h-BN [P63/mmc], +0.75% biaxial strain in the (0001) plane by LDA => calculated energy band gap 3.27 eV; vs experiment: unstrained BN (hexagonal, P63/mmc): band gap 6.4 eV (approximate)
Cs₃La₃Si₂I₄ [Cc] by r2SCAN => calculated energy band gap 0.77 eV